O$_{6}$Ta$_{2}$Ti (space group P4$_{2}$/mnm, tetragonal) by derived from Berry phases for the Born charges (r2SCAN+U) → maximum principal value of the tantalum Born effective charge tensor 9.71 e